Simulation summary

hydrogen interstitial near the heterointerface of an amorphous Al₂O₃ film on amorphous InGaZn₄O₇, distance to interface 2 = 3.9 Å, in a-InGaZn₄O₇, CN(O) = 1 at q = +1, CN(In) = 1 and CN(Zn) = 1 at q = -1 by r2SCAN meta-GGA (remark: one site in one model; includes a wider rearrangement of the stack; its depth differs with its charge; the same calculation in HSE06 missed its lab check) -> effective U for charge state 0 -3.15 eV
amorphous indium gallium zinc oxide (In:Ga:Zn = 5:1:3 in atomic ratio) with interstitial oxygen, peroxide-type site, coordination in charge state 0: O_a (Zn 2.03 Å, In 2.18 Å, In 2.65 Å), O_b (In 2.10 Å, In 2.16 Å) by r2SCAN meta-GGA (remark: a learned potential made the glass; not checked against measurements, and a related check on crystals missed; a single hole may be bound too weakly; one site in one model) -> effective correlation energy U 0.08 eV
N_O in amorphous In-Ga-Zn-O (In:Ga:Zn = 3:2:1), site average by DD-PBE0 (remark: a learned potential made the glass; not checked against measurements, and a related check on crystals missed; a single hole may be bound too weakly) -> effective correlation energy U 0.06 eV
self-trapped holes (peroxide, charge state +2) in amorphous Ga-Zn-O (Ga:Zn = 5:1), residing within a few Å of an O atom with states at the top of the valence band, original first shell: 2 Ga at 1.83 and 1.84 Å, 1 Zn at 2.01 Å by DD-PBE0 (remark: a learned potential made the glass; not checked against measurements, and a related check on crystals missed; a single hole may be bound too weakly; one site in one model; a lower form of another sort isn't counted) -> effective correlation energy U -1.92 eV